First-principles data

With r²SCAN, we obtain for SrMg$_{5}$Pd$_{2}$ (Immm, orthorhombic) a quadrupole coupling size (Pd) of 28.8 MHz and a highest NQR line (Pd) of 8.53 MHz.
Calculations on Nb$_{2}$VSe$_{6}$ (P$\bar{1}$, triclinic) with r²SCAN+rVV10 yield a quadrupole coupling size (V) of 3.15 MHz and a highest NQR line (V) of 0.635 MHz.
With r²SCAN, we obtain for La$_{2}$CoCuGe$_{4}$ (Amm2, orthorhombic) a quadrupole coupling size (Cu) of 2.64 MHz and a highest NQR line (Cu) of 1.37 MHz.
Calculations on HfTaC$_{2}$ (P4/mmm, tetragonal) with r²SCAN yield a quadrupole coupling size (Ta) of 577 MHz and a highest NQR line (Ta) of 124 MHz.
With r²SCAN, we obtain for Hf$_{3}$AlN (Cmcm, orthorhombic) a quadrupole coupling size (N) of 0.309 MHz and a highest NQR line (N) of 0.274 MHz.
Calculations on NaSrAs (Pnma) with r²SCAN+rVV10 yield a quadrupole coupling size (Sr) of 34.4 MHz, a highest NQR line (Sr) of 5.74 MHz, a field gradient Vzz (As) of 4.03 ×10²¹ V/m², a field gradient's asymmetry (As) of 0.23, a quadrupole coupling size (As) of 30.3 MHz and a highest NQR line (As) of 15.3 MHz.
Calculations on K$_{2}$InGa$_{3}$I$_{6}$ (C2/m, monoclinic) with r²SCAN+rVV10 yield a quadrupole coupling size (In) of 13.5 MHz and a highest NQR line (In) of 2.24 MHz.
With r²SCAN+U+rVV10, we obtain for Cs$_{2}$CrBr$_{2}$Cl$_{2}$ (Cmce, orthorhombic) a quadrupole coupling size (Cr) of 15.0 MHz, a highest NQR line (Cr) of 7.50 MHz, a field gradient Vzz (Br) of 16.4 ×10²¹ V/m², a field gradient's asymmetry (Br) of 0.17, a quadrupole coupling size (Br) of 122 MHz and a highest NQR line (Br) of 61.4 MHz.
Calculations on Zr$_{6}$BBi$_{2}$ (P$\bar{6}$2m, hexagonal) with r²SCAN yield a quadrupole coupling size (Bi) of 17.6 MHz and a highest NQR line (Bi) of 2.93 MHz.
With r²SCAN+rVV10, we obtain for LiTlRuCl$_{6}$ (P312, trigonal) a quadrupole coupling size (Cl) of 34.5 MHz and a highest NQR line (Cl) of 17.5 MHz.
With r²SCAN+rVV10, we obtain for CsBi$_{2}$Cl$_{7}$ (Cmmm, orthorhombic) a quadrupole coupling size (Bi) of 113 MHz and a highest NQR line (Bi) of 17.7 MHz.
Calculations on NbVPd$_{2}$ (P4/mmm, tetragonal) with r²SCAN yield a quadrupole coupling size (V) of 0.310 MHz, a highest NQR line (V) of 0.066 MHz, a field gradient Vzz (Pd) of 1.23 ×10²¹ V/m², a field gradient's asymmetry (Pd) of 0.23, a quadrupole coupling size (Pd) of 19.6 MHz and a highest NQR line (Pd) of 5.82 MHz.
With r²SCAN+rVV10, we obtain for SrLa$_{2}$As$_{3}$ (P$\bar{3}$m1, trigonal) a quadrupole coupling size (La) of 8.25 MHz and a highest NQR line (La) of 1.77 MHz.
Calculations on CaSn$_{2}$GeTe$_{4}$ (P2/m, monoclinic) with r²SCAN+rVV10 yield a quadrupole coupling size (Ge) of 5.63 MHz and a highest NQR line (Ge) of 0.930 MHz.
With r²SCAN, we obtain for Sc$_{4}$Pd$_{2}$AuGa (R$\bar{3}$m, rhombohedral) a quadrupole coupling size (Ga) of 6.23 MHz and a highest NQR line (Ga) of 3.11 MHz.
With r²SCAN+rVV10, we obtain for RbNa$_{2}$BS$_{3}$ (Pmmn, orthorhombic) a quadrupole coupling size (Na) of 1.88 MHz, a highest NQR line (Na) of 0.940 MHz, a field gradient Vzz (B) of 2.40 ×10²¹ V/m², a field gradient's asymmetry (B) of 0.05, a quadrupole coupling size (B) of 2.36 MHz and a highest NQR line (B) of 1.18 MHz.